Ru monomer on Cu(100) with a quarter of the first-layer atoms replaced by Mo | DFT-PBEsol (remark: the same calculation in r2SCAN+rVV10 missed its lab check on metal adatoms; the added element's arrangement is assumed) | adatom binding energy relative to the free atom (negative = bound): -6.539 eV